Simulation summary

compound; case; theory; remark; Fermi energy relative to the Si VBM at which charge states +2 and +1 are equally stable [eV]; Fermi energy relative to the Si VBM at which charge states +1 and 0 are equally stable [eV]
interstitial C near the interface of HfO2/SiO2 on Si(001) (model 2); 0.1 Å into the amorphous SiO2 from interface 3, the second interface of SiO2 with HfO2, bonded to 2 O + 1 Si at charge +2, bonded to 1 Hf + 1 O + 1 Si at charge -1; r²SCAN; "one site in one model; a metastable level in HSE06; includes a wider rearrangement of the stack; not converged with the cell's size; the same calculation in HSE06 missed its lab check"; 0.37; 0.19